HSE06 on r2SCAN+rVV10 geometries gives monolayer GaSe-type InS on a polar monolayer of α-In2Se3-type In2S3 (1×1 on 1×1 cells, the polar layer strained to fit, as the polar layer's dipole switches from away from GaSe-type InS to toward it) (remark: not checked against measurements) a change in the mean electrostatic potential at GaSe-type InS's atoms relative to the polar layer's of 1.663 V.